| compound | symmetry | functional | DOS within ~0.2 eV of E_F [states/eV per atom] | avg. Fermi velocity v_F [10⁵ m/s] |
|---|---|---|---|---|
| TiTaNbIr | F4̄3m | PBEsol+SOC | 0.742 | 3.609 |